DFT results

ZrBr [R$\bar{3}$m, #166], r2SCAN-relaxed structure by r²SCAN + Boltzmann transport with a constant mean free path (remark: this method missed its lab check; without dispersion, so weakly bound layers or chains may lie too far apart; its Fermi surface is small, so slight doping could change this greatly; it has a gap, or nearly one, in some functional, so may be no metal; the mean Hall coefficient's sign depends on the scattering that is assumed; so anisotropic that a polycrystal's value can lie far from the mean; numerically unsure, as it hardly conducts in one direction) → ordinary weak-field Hall coefficient at 295 K (negative if electron-like) (field along a) -256 ×10⁻¹⁰ m³/C, ordinary weak-field Hall coefficient at 295 K (negative if electron-like) (field along c) 237 ×10⁻¹⁰ m³/C, ordinary weak-field Hall coefficient at 295 K (negative if electron-like) (averaged over directions) -92.0 ×10⁻¹⁰ m³/C
clean (2×2)-reconstructed AlN(000$\bar{1}$) with aluminum adatoms, reaction NH3(g) → NH2* + H* (dissociative adsorption; NH2 goes to the Al adatom and H to the N rest atom) at an adatom and the nearest rest atom (bare Al and bare N), 1.00 nm² simulation cell by transition-state theory on ωB97M-V//r²SCAN+rVV10 (remark: r2SCAN+rVV10 missed its lab check on barriers) → log10 of the rate constant of crossing the barrier in s⁻¹ (from the adsorbed state, 1100 °C) 10.2, log10 of the rate constant of crossing the barrier in s⁻¹ (from the adsorbed state, 1350 °C) 10.5, log10 of the rate constant of crossing the barrier in s⁻¹ (from the adsorbed state, 1600 °C) 10.6
inward diffusion of H at the Si-terminated tetragonal MoSi2(112) surface, the most weakly bound atom of an adsorbed layer of 9.7 H atoms/nm² (8 per cell), with the others left on the surface, from its most stable site up to 2.15 Å deep to that 2.15 to 4.3 Å deep, no tunneling by RPBE + harmonic transition-state theory on rescaled rev-vdW-DF2 geometries and vibrations (remark: not checked against measurements) → log10 of the rate constant in s⁻¹ (200 °C) 10.0, log10 of the rate constant in s⁻¹ (300 °C) 10.6, log10 of the rate constant in s⁻¹ (400 °C) 11.0
zinc-blende Si$_{0.5}$Ge$_{0.5}$, Si monovacancy, an ordered alloy, charge -2, spin 1, about C3v symmetry, nucleus: Si with 4 Ge at 2.40 to 2.44 Å, 4.45 Å from the atom with the most spin, mean of 3 alike by PBEsol on HSE06 geometries (remark: the ground state is unsure) → net spin on the atom (in its Voronoi cell) 0.016 electrons
GaN, P–N complex ($\mathrm{P_{N}}$–$\mathrm{N_{i}}$), charge +1, atom: N with 1 P at 1.74 Å and 3 Ga at 1.97 to 2.05 Å, 1.7 Å from the defect by PBEsol ΔSCF on r²SCAN geometries (remark: such values missed their lab check) → core-level N 1s binding-energy shift (relative to the perfect crystal) 0.89 eV
monoclinic (P21/c) HfO2 with Be on 6.25% of the cation sites and compensating vacancies on 3.12% of the O sites, stress-free, one quasi-random Hf30Be2O62 cell by r²SCAN+rVV10 → effective coordination number of Be 3.0, mean bond length of Be 1.561 Å, effective coordination number of Hf 6.6, mean bond length of Hf 2.119 Å, effective coordination number of O 3.1, mean bond length of O 2.067 Å
gas-phase silylation Cu(iPr-amd) + Si2H6 → Cu(SiH3) + SiH3N(C(CH3)(NCH(CH3)2))(CH(CH3)2), iPr-amd: N,N'-diisopropylacetamidinate by r²SCAN-D4//ωB97X-D3(BJ) (remark: not checked against measurements) → reaction enthalpy at 298 K -48.1 kJ/mol
a 2-atom Sn cluster on graphene, lowest flat-lying form by r²SCAN+rVV10 → shortest Sn-Sn distance within the cluster 2.76 Å, shortest distance to a surface C atom 3.52 Å, net Bader charge on the cluster 0.06 e, net Hirshfeld spin moment on the cluster 1.8 μB, adhesion energy against the free cluster frozen in this shape (positive if bound) 0.39 eV
an O vacancy with added 2 H near the interface of amorphous Al2O3 on amorphous InGaZnO4, 6.4 Å into the amorphous InGaZnO4 from interface 1 by HISS (remark: one site in one model; the glass itself may hold the carrier; the passivant doesn't stay bonded at the defect; includes a wider rearrangement of the stack; its depth differs with its charge; the same calculation in HSE06 missed its lab check) → transition level above valence band of amorphous InGaZnO4 (+4/+2) 2.88 eV
non-crystalline InGaZnO$_4$ formed by cooling at 3 kelvin per picosecond, In atom (bonded to 5 O and 1 H; to 6 O without the defect; 1.96 Å from the defect) at an O vacancy holding two H (charge +2; as one H on metal and a hydroxyl; the missing O was bonded to 2 In and 1 Zn; nearest metals In at 2.1 Å, Zn at 2.1 Å, In at 2.2 Å, Ga at 2.9 Å and Zn at 3.4 Å) by LAK on r²SCAN geometries (remark: such values missed their lab check, which had only other elements; a learned potential made the glass; the sign means little, as η is near 1) → quadrupole coupling C_Q of ¹¹⁵In 176 MHz
oxygen interstitial (O_i) in a-In-Ga-Zn-O with In:Ga:Zn = 3:1:1, at a site where it rests at charge 0 as a peroxide ion, with O bonded to Zn at 2.01 Å, Zn at 2.01 Å, Zn at 2.09 Å, and O bonded to Zn at 1.95 Å, In at 2.42 Å, Zn at 2.46 Å by HSE06 (remark: a learned potential made the glass; not checked against measurements, and a related check on crystals missed; a single hole may be bound too weakly; one site in one model) → effective correlation energy U -0.88 eV
the reaction Al(Me-amd)I2* → Al(Me-amd)I* + I* on Al/Co-terminated CoAl(110), Me-amd: N,N'-dimethylacetamidinate by harmonic transition-state theory on RPBE//rev-vdW-DF2 (remark: a bond is so stretched that an adsorbate may be little more than its pieces) → log10 of the backward rate constant in s⁻¹ (300 °C, per site at unit coverages) 7.4
an adlayer of CHC on Al-terminated θ-CuAl2(001), 1.46 nm² cell by optB88-vdW//rev-vdW-DF2 (remark: not checked against measurements; the surface itself rearranges; the thin slab's top layer has slid) → mean formation energy per adsorbate (5.5 per nm², against CH4(g) and H2(g)) 3.17 eV
monoclinic P21/c Hf$_{0.5}$Zr$_{0.5}$O$_2$ with 12.5% cation-site In doping and 3.12% of O sites vacant for charge compensation, fully relaxed, single Hf$_{14}$Zr$_{14}$In$_4$O$_{62}$ SQS by r²SCAN+rVV10 (remark: not checked against measurements) → energy relative to the polar Pca21 phase -30.8 meV per formula unit
amorphous oxide with a metal composition of In:Ga:Zn = 3:1:2, Zn atom (bonded to 4 O at 1.92 to 2.00 Å), no defects, quench #4 by LAK on r²SCAN geometries (remark: such values missed their lab check; a learned potential made the glass) → quadrupole coupling C_Q of ⁶⁷Zn 13.0 MHz
elementary step SiHCl* → SiCl* + H* at the Co/Si-terminated (100) surface of CoSi by rev-vdW-DF2 (remark: this method missed its lab check) → activation barrier from the adsorbed reactant 0.26 eV